Computed values

crystal, case, theory, minimum nonbonded H(ads)···Ga(surf) distance [angstrom]
"SiMe4 adsorbed on hydroxylated β-Ga2O3(010), with 5.8 terminal OH and 5.8 bridging OH per nm²", "non-dissociative adsorption, θ = 0.73 nm⁻²", r2SCAN+rVV10, 2.78